compound; system; method; remark; Mo 3d5/2 XPS peak position on a Fermi-referenced binding-energy scale calibrated with one measured line [eV]; Mo 3d5/2 binding energy shift relative to the substrate peak [eV]
clean Mo(110); "surface Mo atom (bonded to H and 10 Mo; level with the adsorbate-free surface's top heavy atom; one of 2 alike) beside the adsorbed product of the step SiH4 → SiH3* + H*, adsorbed at a surface density of 0.89 × 10¹⁴ per cm²"; RPBE ΔSCF on r²SCAN+rVV10 geometries; "its lab check passed, but had no case like this; the product may have lower forms"; 227.71; -0.19